DFT results

ZrSnS4 (P2/m)
functional: a calculation of effective masses (r2SCAN on HSE06+D3's structure, without spin-orbit coupling)
splitting between the spin-up and spin-down valence band maxima: 0.00 eV